| formula | symmetry | system | functional | result |
|---|---|---|---|---|
| BaP2O4H4 | No. 68 | +1% strain along the [001] axis, no transverse cell relaxation | GW (G0W0@PBEsol) | computed band gap Eg 7.49 eV |
| SnBa2Te3 | No. 164 | - | HSE06 | lattice parameter a 4.826 angstrom; length of lattice vector c 11.84 angstrom; D_calc 5.399 g/cc; mean nearest-neighbour distance 3.381 angstrom |